Crystal & Space group & System & Functional & Remark & Result & measured \\
\hline
Y2Co2Si2C & #12 & (111) face & r²SCAN & - & vacuum work function 3.63 eV & - \\
Nb36MnSi23 & Pmm2 & - & r²SCAN & - & V/N 15.9 Å³ per atom & - \\
ScW7S16 & #187 & - & HSE06+D3 & the magnetic order is undecided & magnetic moment per atom 0.00 μB per atom & - \\
Cu2CdGeTe3Se & Cm & - & HSE & - & ΔH_f -0.33 eV per atom & - \\
Sc16SnGe15O56 & R-3m & - & r²SCAN & - & crystallographic density D_x 5.23 g cm⁻³; decomposition energy (negative if stable) 12 meV per atom; cohesive energy 6.00 eV per atom & - \\
Zr4GaN2 & #63 & - & r²SCAN+rVV10 & - & degree of elongation of the equilibrium particle shape 1.07; Wulff shape flatness 1.034; surface area fraction of the dominant form on the equilibrium crystal shape 37 %; weighted surface energy of the Wulff shape 2.15 J/m2; energy of formation for a particle 5 nanometres in size -1.153 eV per atom; equilibrium morphology sphericity 0.94 & - \\
ordered Sn0.5Ge0.5NbP3O12 & #146 & - & r²SCANh & - & calculated smallest direct gap 4.71 eV; calculated electronic band gap E_g with SOC included 4.67 eV; crystallographic density D_x 3.45 g cm⁻³; decomposition energy (negative if stable) -5 meV per atom & - \\
Sc3Co2Si3 & #63 & - & r²SCAN & - & compression modulus 126 GPa & - \\
U2Tc & #65 & - & r²SCAN+rVV10 & - & ΔH_f 0.04 eV per atom & - \\
Cs3TlBi2 & #72 & (010) face & r²SCAN+rVV10 & - & IP 2.55 eV & - \\
V3MnIr4 & #65 & - & r²SCAN & - & compression modulus 255 GPa & - \\
Ti4ON3 & #221 & - & r²SCAN & - & ΔH_f -2.10 eV per atom & - \\
InGeS3 & P-31m & neutral S vacancy, S-rich & r²SCAN+rVV10 & - & energy of formation 1.69 eV & - \\
GdCu4Au & F-43m & - & r²SCAN & - & V/N 14.9 Å³ per atom & - \\
wurtzite-derived MgGeN2 & - & - & r²SCAN+rVV10 & - & crystallographic density D_x 4.44 g cm⁻³; decomposition energy (negative if stable) -261 meV per atom; cohesive energy 4.65 eV per atom & density = 4.41 g/cm³ (X-ray density, X-ray powder diffraction) \\
LiAlO2 & #122 & - & HSE & - & magnetic moment per atom 0.00 μB per atom & - \\
Zr5Sn3O & #193 & - & r²SCAN & - & degree of elongation of the equilibrium particle shape 1; Wulff shape flatness 1.2; surface area fraction of the dominant form on the equilibrium crystal shape 42 %; weighted surface energy of the Wulff shape 1.499 J/m2; energy of formation for a particle 5 nanometres in size -0.914 eV per atom; equilibrium morphology sphericity 0.97 & - \\
Sc3VO & #123 & - & r²SCAN & - & V/N 17.6 Å³ per atom & - \\
HfTa5C5 & #12 & dilute Y impurity & r²SCAN & - & dissolution energy of yttrium 0.13 eV; ΔH_sol(Y) at saturation 0.48 eV; Y solute misfit volume ΔV 8.4 Å³ & - \\
Sc2Mo4Al3C3 & #63 & - & r²SCAN & - & magnetic moment per atom 0.00 μB per atom & - \\
CaF2-type CoSi2 & - & interstitial germanium atom (Ge_i) & r²SCAN & with one Co atom pushed out of its site & ΔV on adding one Ge atom 17.9 Å³ & - \\
clinopyroxene MgGeO3 & C2/c & neutral Ge vacancy, Ge-rich & r²SCAN & - & energy of formation 9.35 eV & - \\
FeBi & #194 & (21-31) face & r²SCAN & perhaps lowered by a distortion & surface energy per unit area 0.30 J/m2 & - \\
inverse spinel NiAl2O4 & #74 & start: r²SCAN & spin-polarised G₀W₀@r²SCAN (with r²SCAN+U's spin-orbit coupling added) & - & r2SCAN+G0W0 band gap with SOC 5.35 eV; energy separation between spin-up and spin-down conduction band minima from single-shot GW on r2SCAN with SOC 0.00 eV; position of the lowest empty d state relative to the CBM from r²SCAN-based G₀W₀ with spin-orbit coupling 0.41 eV & - \\